Simulation summary

monoclinic AgAuBa in C2/m by SevenNet-l3i5 (machine-learned potential) → B$_{0}$ 40 GPa
rhombohedral CuFe$_{3}$Ni$_{3}$ in R3m by DFT (PBEsol) (remark: doubtful) → net spin moment 1.3 μB/atom
monoclinic C$_{6}$H$_{4}$N$_{2}$Se in P2$_{1}$/c, P = 6 GPa by r²SCAN+D3(BJ) (remark: doubtful: two programs disagree under rVV10) → m$_{h}$* (harmonic average over directions) 2.880 m₀
monoclinic AsSb$_{2}$Te in C2/m, +4.5% shear, axes [010] and [100] by HISS → calculated band-gap energy 0.0 eV
monoclinic Cl$_{3}$F$_{3}$GeSi in C2/m, P = 3 GPa by r²SCAN+rVV10+SOC → calculated band-gap energy 5.3 eV
CdMg4SeTe4 in Imm2 by SevenNet-l3i5 (machine-learned potential) → B$_{0}$ 32 GPa
8H-zinc monosulfide by N12 → effective mass of electrons 0.20 m₀; vs measured: ZnS (phase not stated): electron mass 0.28 m_e (at Γ)
cubic PbPo (lead polonide) in F-43m by RPA@r²SCAN → ΔH$_{f}$ 0.0 eV/atom
tetragonal CaAl$_{2}$S$_{4}$ (calcium thioaluminate) in I422, -1.6% uniaxial strain parallel to [100] by DFT (PBEsol) → lowest q = 0 optical phonon frequency ν$_{opt}$ (minus sign if imaginary) 76.08 1/cm, average high-frequency dielectric constant 5.311, zero-frequency electronic refractive index (directional average) 2.305
monoclinic GaK$_{3}$P$_{2}$ in C2/c by hybrid DFT (HSE06) → calculated band-gap energy 1.9 eV
rhombohedral Co$_{6}$Nb$_{7}$ in R-3m, -1% uniaxial strain parallel to [1-100] by DFT (r2SCAN) → length of lattice vector c 25.93 Å, theoretical density 9.153 g/cm³, average nearest-neighbour interatomic distance 2.524 Å, d$_{min}$(Nb–first shell) 2.500 Å, first-shell Nb bond distance (max.) 3.145 Å, strain averaged over the two transverse directions 0.271 %
trigonal Al$_{5}$Ga$_{3}$N$_{7}$Sb in P3m1 by PET-OMat-S (machine-learned potential) → elastic stiffness constant C$_{11}$ 261.2 GPa, elastic stiffness constant C$_{12}$ 84.69 GPa, elastic stiffness constant C$_{13}$ 6.73 GPa, elastic stiffness constant C$_{33}$ 71.91 GPa, elastic stiffness constant C$_{44}$ -1.89 GPa
Zr2InN in P63/mmc, +1.6% biaxial strain in the (0001) plane, other dimensions held by HISS → electronic density of states near the Fermi level (within about 0.2 eV) 0.349 states/eV per atom, E$_{strained}$ − E$_{unstrained}$ 9.749 meV per atom, average of the two in-plane principal stresses (tension taken as positive) 5.526 GPa
tetragonal AsBBaIr$_{2}$ in I4mm, +1.8% shear, axes [110] and [001] by DFT (r2SCAN) → average nearest-neighbour interatomic distance 2.433 Å, d$_{min}$(As–first shell) 2.452 Å, first-shell As bond distance (max.) 2.457 Å
orthorhombic Al$_{2}$TiO$_{5}$ (dialuminium titanium pentaoxide) in Pnnm, P = 10 GPa by DFT (PBEsol) → effective mass of electrons 1.92 m₀
trigonal CoNi$_{2}$Si$_{3}$Ti$_{3}$ in P3m1 by DFT (r2SCAN) → ΔH$_{f}$ -0.3 eV/atom